compound	space group	system	theory	remark	result	lab value
TlCdEu2	Fm-3m	-	r²SCAN+rVV10	-	formation energy -0.49 eV per atom	-
NdIrIn2	Cmcm	-	r²SCAN+rVV10	4f moments left out	net magnetic moment 0.00 μB per atom	-
CuHfGe(112) slab	I4/mmm	-	the study of adsorption in HSE06+D4 (starting from r²SCAN's structures)	-	adsorption energy of O by HSE06+D4 -0.93 eV	-
SnCdAg2Te2Se2	Fmm2	-	r²SCAN	-	formation energy -0.33 eV per atom	-
La5Ge3	P63/mcm	-	r²SCAN	the magnetic order is undecided	net magnetic moment 0.16 μB per atom	-
Ba5B3O9F	Pnma	-	r²SCAN	-	elongation of the equilibrium shape 1; flatness of the equilibrium shape 1.172; share of the equilibrium shape on its main form of face 32 %; mean surface energy of the equilibrium shape 0.74 J/m²; formation energy of a 5 nm particle -3.045 eV per atom; sphericity of the equilibrium shape 0.95	-
Au4Ca2Ba	Immm	-	r²SCAN+rVV10	-	elongation of the equilibrium shape 1.02; flatness of the equilibrium shape 1.062; mean surface energy of the equilibrium shape 0.79 J/m²; formation energy of a 5 nm particle -0.628 eV per atom; sphericity of the equilibrium shape 0.93	-
YAg2Zn3	P6/mmm	-	r²SCAN	-	formation energy -0.28 eV per atom	-
Au12Pd5Ba2	R-3m	F_i	r²SCAN	-	binding energy of one added F atom 3.17 eV; volume that one added F atom takes up 7.6 Å³; change of the cell's net moment with one F atom added 0.00 μB	-
AgBa(210) slab	Pnma	-	r²SCAN	-	surface energy 0.44 J/m²	-
rock-salt InN	Fm-3m	-	HSE	-	formation energy 0.28 eV per atom	InN (wurtzite, P63mc): formation enthalpy = -4.6 kcal/mol, or -0.0997 eV/atom (298 K)
Al31ScC16Se8S8	P1	-	r²SCANh	-	calculated band gap 2.35 eV	-
Ir3FeEr2	P63/mmc	-	r²SCAN	4f moments left out	largest atomic moment 3.07 μB; magnetisation 0.00 T; size of the spin polarisation at Fermi level 0.00 %; lead of parallel spins over the best other order -65 meV per magnetic atom	-
SnZn2SiN4	Pc	carriers: holes	HSE06 with spin-orbit coupling where it matters, at 300 K	-	density-of-states mass of the holes in HSE06 1.02 mₑ	-
ordered Mg0.25Cd0.75Te	P-43m	Li_i	the study of a defect (r²SCAN+rVV10, against HSE06's band edges)	-	defect's formation energy in mid-gap, under the growth that favours it 0.12 eV; interstitial's formation energy in mid-gap, from its element -1.13 eV	-
spinel cadmium indate	-	-	r²SCAN	-	density 6.93 g/cm³; energy above competing phases -17 meV/atom; cohesive energy 4.16 eV/atom	density = 6.92 g/cm³ (spinel, powder)